Simulation summary

Formula	Symmetry	System	Method	Remark	Surface energy σ [J/m^2]
Ge$_{7}$La$_{4}$	C222$_{1}$	(023)-oriented surface	DFT (r2SCAN)	-	0.8
ZnSnSb2	I-42d	(110) surface	DFT (r2SCAN)	-	0.5
TeSe	P3121	(10-11) surface	r2SCAN+rVV10	-	0.3
Cd$_{2}$SSe	Pna2$_{1}$	(110)-oriented surface	DFT (r2SCAN)	-	0.4
AuZnAl	F-43m	(110) surface	DFT (r2SCAN)	-	1.1
Cu3AlS4	I-42m	(102) surface	DFT (r2SCAN)	-	0.6
Cu$_{2}$Ga$_{3}$Mg	Immm	(015)-oriented surface	DFT (r2SCAN)	-	1.0
GeLaZn	P6$_{3}$/mmc	(10-14)-oriented surface	DFT (r2SCAN)	-	1.0
CdMg$_{2}$S$_{4}$Zn	I-42m	(102)-oriented surface	r2SCAN+rVV10	-	0.7
Nb$_{6}$RuZn	Pm-3	(201)-oriented surface	DFT (r2SCAN)	-	2.7
Er$_{2}$Ge$_{7}$Ni$_{12}$	P-6	(11-20)-oriented surface, NM calculation	DFT (r2SCAN)	-	1.7
half-Heusler MgAuSn	F-43m	(111) surface	DFT (r2SCAN)	-	0.8
N$_{3}$Sc$_{2}$Ti$_{2}$	R-3m	(10-17)-oriented surface	DFT (r2SCAN)	-	1.5
Al$_{2}$S$_{5}$Te	P1	(-111)-oriented surface	r2SCAN+rVV10	-	0.4
Al$_{4}$Si	I4/m	(101)-oriented surface	DFT (r2SCAN)	-	0.9
BaCu2Zn3	Cmcm	(110) surface	r2SCAN+rVV10	-	0.9
YCo2GeC	Cmcm	(112) surface	DFT (r2SCAN)	-	1.6
B2 AlIr	-	(210)-oriented surface	DFT-PBEsol	-	2.5
Al$_{3}$BaCu$_{2}$	Cmcm	(110)-oriented surface	r2SCAN+rVV10	-	1.0
Mg$_{3}$O$_{6}$Ru	R-3	(10-11)-oriented surface	DFT (r2SCAN)	-	1.1
Th$_{2}$Tl	I4/mcm	(001)-oriented surface	DFT (r2SCAN)	-	1.1
Al4Sb3As	P-43m	(331) surface	r2SCAN+rVV10	may be polar	1.0
Ni$_{2}$V$_{2}$O$_{7}$ (nickel pyrovanadate)	P2$_{1}$/c	(001)-oriented surface	DFT (r2SCAN)	-	0.9
CuSbSe	Pnma	(201)-oriented surface	r2SCAN+rVV10	-	0.5